Computed values

crystal, space group, theory, calculated minimum direct energy gap [eV], experiment
monoclinic MgSiO3 (magnesium metasilicate), "Cm, #8", PBE+D3, 1.514, "MgSiO3 (enstatite, Pbca): band gap = 8.8 eV (300 K, normal-incidence specular reflectance)"